DFT results

1. NiSi/InP(110) Schottky contact: DFT (r2SCAN) interfacial energy 0.957 J/m2
2. Pt2Si/Ge(111) Schottky contact: DFT (r2SCAN) interfacial energy -0.109 J/m2
3. In/InAs(001) Schottky contact: DFT (r2SCAN) interfacial energy 0.427 J/m2
4. ZrGe2/InGaP2(001) Schottky contact: DFT (r2SCAN) interfacial energy -0.0105 J/m2
5. Ti/InAs(001) Schottky contact: DFT (r2SCAN) interfacial energy -0.983 J/m2
6. Pt3Si/Ge(111) Schottky contact: DFT (r2SCAN) interfacial energy -0.101 J/m2
7. TiSi/AlAs(110) Schottky contact: DFT (r2SCAN) interfacial energy 1.45 J/m2
8. TiSi on Si(001), with segregated Li: DFT (r2SCAN) interfacial energy 1.37 J/m2